clean Cu(111), Br atom (in BBr2; bonded to B, and to Cu of the surface) of reacted BBr3 (split into BBr2 (on Cu) and Br (on Cu)), surface coverage 1.14 nm⁻²
functional: PBEsol ΔSCF on r²SCAN+rVV10 geometries
remark: not checked against measurements; other products may be lower
ΔBE(Br 3d5/2) vs. Br bonded to B in BBr3(g) (adsorbate-free surface work function Φ added): -2.49 eV